First-principles data

According to ωB97M-V/C-PCM//B3LYP-D4, the aqueous oxidation of the Si-Si bond of SiH(SiH3)(OH)-SiH3 (a silicon cluster model) by peracetic acid with HF (3 extra waters included explicitly, relative to the preassociated etchant at 1 M, multistep oxidation path) (remark: this method missed its lab check; the change with temperature is unreliable) has a lg(k/s⁻¹) per bond from Eyring theory at 80 °C and c(preassociated etchant) = 1 mol/L of -1.6. According to HSE, a hafnium monovacancy in HZO (Pc) (spin magnetic moments of 1 and 0 μB in charge states -1 and -2, respectively) (remark: such barriers missed their lab check, and real ones can be far lower) has a height of the crossing point above the initial-state minimum in the configuration coordinate diagram, electron capture at q = -1 of 0.87 eV and a nonradiative electron capture barrier in the Marcus approximation, charge state -1 before capture of 0.77 eV.